Simulation summary

gaseous Ti(C14H24N)(C7H7) (C14H24N has SMILES Cc1c(C(C)(C)C)[n-]c(C(C)(C)C)c1C, C7H7 has SMILES C1=CC=C[CH-]C=C1), from the crystal with space group P212121, 4 formula units per primitive cell, hypothetical packing copied from the Zr analogue
functional: r2SCAN on geometries relaxed in each spin
energy of the S = 1 state relative to the S = 0 state: 104 kJ/mol

the transition state of the gas-phase protolysis TiCpCl3 + HCOOH → Ti(HCOO)CpCl2 + HCl, singlet path
functional: ωB97X-D3(BJ)
absolute value of the imaginary frequency: 161 1/cm
Hirshfeld charge of the first reactant fragment: 0.06 e

Si(001)-(2×1):H surface with SB steps of the rebonded type, bare only at the reaction site, reaction Ge2H6(g) → Ge2H5* + H* (dissociative adsorption) at two neighbouring rebonded atoms at a step's foot (bare Si and bare Si), A = 4.73 nm² per surface cell
functional: HSE06-D3(BJ)//r2SCAN+rVV10
remark: not checked against measurements
adsorption energy before reaction (negative if bound): -0.63 eV
reaction energy from separated reactants to product: -2.99 eV

cyclo[CH2CH2CH2CH2CH2] adsorbed on Ru/Si-terminated CsCl-type RuSi(110)
functional: detailed balance with unit sticking on optB88-vdW//rev-vdW-DF2
remark: the same calculation in rev-vdW-DF2 missed its lab check on binding energies
log10 k_des(200 °C) in s⁻¹: 9.9
log10 k_des(300 °C) in s⁻¹: 11.0
log10 k_des(400 °C) in s⁻¹: 11.7